DFT results

We ran PBEsol + Landauer transport on the Σ5 (740)/(810)[001] asymmetric tilt grain boundary in fcc Rh (remark: the same calculation in r2SCAN missed its lab check) and found that its specific resistance is 0.466 fΩ m², its average probability that an electron coming from the (740) grain is reflected is 52.0 %, its average probability that an electron coming from the (810) grain is reflected is 52.5 % and its Landauer conductance per unit area is 1.120 ×10¹⁵ S/m².